adsorbate-free Co(0001), C atom (bonded to 2 N, and to Co of the surface) of intact adsorbed 1,3-dimethylimidazol-2-ylidene, at a coverage of 1.19/nm²
functional: r2SCAN ΔSCF on r2SCAN+rVV10 geometries
remark: not checked against measurements
core-level C 1s binding-energy shift (relative to C bonded to 2 N in gaseous IMe, after adding the adsorbate-free surface's work function): 0.53 eV
initial-state part of the C 1s shift (relative to C bonded to 2 N in gaseous IMe, after adding the adsorbate-free surface's work function): 3.25 eV
final-state (screening) part of the C 1s shift (relative to C bonded to 2 N in gaseous IMe, after adding the adsorbate-free surface's work function): -2.72 eV